RPBE//r²SCAN+rVV10 run on Si(100)-(2×1):F with one F on each dimer atom, etch step (*Ge)SiF3 → *GeF + SiF2(g) (SiF2 leaving; once the site has reacted with 2 F2; Ge in place of three of the site's Si neighbours), 1.18 nm² cell (remark: r2SCAN+rVV10 missed its lab check on barriers; a higher saddle may lie on the way; the saddle may be that of another motion) finished: activation barrier = 2.17 eV, reverse barrier height referenced to an intermediate = 1.09 eV, overall barrier including desorption (largest rise from any state to a later one) = 2.28 eV
r²SCAN-D4//ωB97X-D3(BJ) run on gas-phase dissociation SiH2(py) → SiH2 + pyridine, py: pyridine (remark: not checked against measurements) finished: BDE at 0 K = 1.54 eV
DFT-r2SCAN run on a-InGaZnO (In:Ga:Zn = 1:4:1), Ga atom (bonded to 5 O; to 4 O without the defect; 3.49 Å from the defect) at an O vacancy (charge +2; the missing O was bonded to 3 Ga; nearest metals Ga at 1.8 Å, Ga at 2.1 Å, Ga at 2.3 Å, In at 2.8 Å and Ga at 3.3 Å) (remark: not checked against measurements; a learned potential made the glass; includes a lasting rearrangement of the glass; without the cell's charged background, about 0.2 eV higher per unit of positive charge; with the core hole its sign may differ) finished: Ga 1s binding energy shift in the initial-state approximation, relative to the Ga mean in the pristine film = -0.12 eV, initial-state Ga 1s core-level binding energy shift relative to the same atom in the defect-free structure = 0.16 eV
a mean-field microkinetic model on r²SCAN+rVV10//rev-vdW-DF2 (worse than guessing on published processes) run on thermal ALD-Ru on Ru(0001) (precursor: Ru(C6H6)(TMM), reactant: HCHO), doses: 10 Pa for 2 s then 100 Pa for 10 s, with 5 s purges, tmm: trimethylenemethane (remark: this model missed its lab check; the model has no sink for the precursor's carbon, so any that stays limits growth; no growth of Ru, with solid C favoured; that may be false, as this functional puts deposition too far uphill; not yet steady) finished: net GPC (Ru, 200 °C) = 0.00 atoms/nm²
DFT-r2SCAN run on amorphous In-Zn oxide (In:Zn = 1:3), Zn atom (bonded to 4 O; to 5 O without the defect; 2.74 Å from the defect) at interstitial H (charge -1; as H on metal; nearest metals Zn at 1.7 Å, Zn at 1.8 Å, In at 2.7 Å, Zn at 2.7 Å and Zn at 2.9 Å) (remark: such values missed their lab check; a learned potential made the glass; usually not the lowest form at this charge; the sign means little, as η is near 1) finished: ⁶⁷Zn NMR quadrupolar coupling parameter C_Q = 26.2 MHz, ηQ = 0.91
r²SCAN+rVV10 run on Mo (110), bare, reaction [C5H7O2]* + MoCl5 → Cl* + [C5H7O2]MoCl4* at a full inhibitor layer of acetylacetone (enol) (bound by Hacac → C5H7O2* + ½ H2; 3.3 per nm²), 1.54 nm² cell (remark: not checked against measurements) finished: energy change of reaction from isolated reactants to adsorbed products = -1.68 eV
DFT-r2SCAN run on a-InGaZnO (In:Ga:Zn = 1:1:4), O atom (bonded to 2 In and 2 Zn; 3.29 Å from the defect) at an O vacancy holding one H (charge -1; as H on metal; the missing O was bonded to 1 In and 3 Zn; nearest metals Ga at 1.5 Å, In at 1.8 Å, Zn at 2.5 Å, Zn at 2.6 Å and Zn at 3.3 Å) (remark: not checked against measurements; a learned potential made the glass; metals trap two of the electrons, and in HSE06 such forms are almost never as stable as charge +1; without the cell's charged background, about 0.2 eV higher per unit of positive charge; with the core hole its sign may differ) finished: O 1s binding energy shift in the initial-state approximation, relative to the O mean in the pristine film = -0.12 eV, initial-state O 1s core-level binding energy shift relative to the same atom in the defect-free structure = -0.15 eV
B2GP-PLYP-D3(BJ)//ωB97X-D3(BJ) run on electron-impact cracking of ReI4 gas to ReI3⁺ + I + 2e⁻ (remark: not checked against measurements) finished: thermochemical reaction threshold ΔE(0 K) = 9.93 eV
detailed balance with unit sticking on RPBE//rev-vdW-DF2 run on CH3CH2I_ads on tungsten (110) (remark: the same calculation in rev-vdW-DF2 missed its lab check on binding energies) finished: log10 of the desorption rate constant in s⁻¹ at 200 °C = 11.2, log10 of the desorption rate constant in s⁻¹ at 300 °C = 12.0, log10 of the desorption rate constant in s⁻¹ at 400 °C = 12.5
DFT-r2SCAN run on antipolar orthorhombic (Pbca) Hf0.5Zr0.5O2 doped with 6.25 cat.% Sc, charge-compensated by oxygen vacancies on 1.56% of the O sites, clamped to the polar phase's (111) plane at -3% biaxial strain, in its own lowest orientation, one quasi-random Hf15Zr15Sc2O63 cell (remark: not checked against measurements) finished: energy relative to the polar orthorhombic Pca2_1 film = -16.5 meV per formula unit
RPBE//rev-vdW-DF2 run on reaction Al(C2H5)2(Cp)* → Al(C2H5)2* + (Cp)* on Al-terminated Al3Ti(110) (remark: the barrier may be far too high, as the path may not begin at the reactant's lowest pose; DFT didn't follow the whole path; the reactant is unbound in this method, so this means little) finished: activation energy (Ea) relative to the adsorbed reactant state = 0.32 eV
B2GP-PLYP-D3(BJ)//ωB97X-D3(BJ) run on gas-phase ion-pair formation e⁻ + TiCl3(NEt2) → TiCl2(NEt2)⁺ (rearranged) + Cl⁻ + e⁻ (remark: not checked against measurements) finished: thermochemical reaction threshold ΔE(0 K) = 7.88 eV
r²SCAN+rVV10//rev-vdW-DF2 run on splitting of adsorbed SiH2 into adsorbed SiH and one hydrogen adatom on the silicon-terminated (210) face of HfSi (axis lengths b < c < a) (remark: the same calculation in rev-vdW-DF2 missed its lab check) finished: activation energy (Ea) relative to the adsorbed reactant state = 0.62 eV
r²SCAN+rVV10 + spin-orbit coupling run on adatom of S on the S face on free-standing monolayer WSSe (Janus 2H) (remark: such values missed their lab check) finished: (0/1-) acceptor level above the valence band = 1.98 eV, (0/1-) acceptor level below the conduction band = -0.40 eV, charge-state transition energy E(0/-1) on the absolute vacuum scale = -3.44 eV
DFT-r2SCAN run on wurtzite AlN (space group P63mc), Al on N's site, in its lowest form at each charge (remark: not checked against measurements) finished: (1+/0) donor level above the valence band = 3.01 eV, ∂(ε(+1/0) − E_VBM)/∂P = 13 meV/GPa, pressure derivative of the (+1/0) level depth below the conduction-band minimum = 29 meV/GPa
r²SCAN+rVV10 run on Si dangling-bond defect of the N_2O≡Si type near the interface of Si4O5N2 on Si(001), 1.9 Å into the amorphous Si4O5N2 from interface 1, total charge 0, reaction: Si-H + NH3 → Si-NH2 + H2 (remark: one path at one site in one model; a route with other bond changes is lower; an end point may not be fully relaxed; more than one step, with one saddle converged; not checked against measurements) finished: ΔETS relative to a lone neutral passivated DB and NH3 gas = 1.94 eV
r²SCAN on r²SCAN+rVV10 geometries run on amorphous SiBCN containing 8 atomic percent hydrogen (modeled as Si28B24N54C8H10), reaction B-N + NH3 → B-NH2 + H-N of one molecule with one B-N bond, at one 1.45 Å bond picked as typical, with the attacked B bonded to 2 N and 1 C, and the leaving N to 1 B and 2 Si at angles of 104° and 116° to the bond (remark: barely checked against measurements; the glass is a bond-switching model; other bonds change too; this glass's gap and easiest reactions may be those of defects; probably about 0.2 eV too low, to judge by coupled cluster on molecules; includes the molecule's move from another atom, where it may react more easily; the attacked bond doesn't fully break) finished: ETS − E(lowest state of the molecule beside the bond) = 3.54 eV
HSE06 on r²SCAN+rVV10 geometries run on Hf0.5Zr0.5O2:Sc (12.5 cat%) in the monoclinic P21/c phase with compensating V_O on 3.12% of sites, clamped to the polar phase's (001) plane at 0% biaxial strain, in its own lowest orientation, one quasi-random Hf14Zr14Sc4O62 cell (remark: not checked against measurements) finished: calculated Eg (counting any defect levels) = 5.08 eV
r²SCAN+rVV10 run on TiCl4 adsorbed on Cl-terminated Ge(111), with one Cl on each top Ge atom, coverage 0.80 per nm², intact finished: adsorbate net charge from Bader analysis = 0.01 e, vacuum level shift ΔE_vac due to adsorption = 0.01 eV
optB88-vdW//r²SCAN+rVV10 run on OH-terminated amorphous HfO2 (6.7 OH nm⁻²), reaction [C6H13S]* + Hf(NMe2)4 → NMe2* + [C6H13S]Hf(NMe2)3 (Hf(NMe2)4 = tetrakis(dimethylamido)hafnium) at a full inhibitor layer of hexanethiol (bound by HexSH + OH* → C6H13S* + H2O; 4.2 per nm²), 1.19 nm² cell (remark: not checked against measurements; one patch of a glass that a learned potential made; the separated products may be too high) finished: overall energy change of reaction from isolated reactants to isolated products = 1.92 eV
RPBE//rev-vdW-DF2 run on Si3H8* → SiH3SiHSiH3* + H* on the Si/Ti-terminated C54-TiSi2(131) surface (lattice parameters a < b < c) (remark: not checked against measurements) finished: surface reaction energy ΔE, each adsorbate in its own cell = -0.61 eV
B2GP-PLYP-D3(BJ)//ωB97X-D3(BJ) run on electron-impact cracking of CuBr2 gas to CuBr⁺ + Br + 2e⁻ (remark: not checked against measurements; the double hybrid and the other functionals disagree) finished: thermochemical reaction threshold ΔE(0 K) = 10.85 eV
RPBE on r²SCAN geometries run on Mo substituting for Ta in amorphous Ru37Ta37N26, mean over sites (remark: not checked against measurements; a learned potential made the glass; only 2 sites gave a value) finished: substitutional energy with respect to bulk molybdenum and bulk tantalum = 1.12 eV
PBEsol on r²SCAN+rVV10 geometries run on TiO2 anatase, (112) film at 0% biaxial strain, space group I41/amd, the ideal anatase cell's axes a ≤ b (remark: not checked against measurements) finished: average BEC of Ti along a = 6.56 e, mean Born effective charge Z*bb of Ti = 6.56 e, mean Born effective charge Z*cc of Ti = 5.73 e, average BEC of O along a = -3.28 e, mean Born effective charge Z*bb of O = -3.28 e, mean Born effective charge Z*cc of O = -2.87 e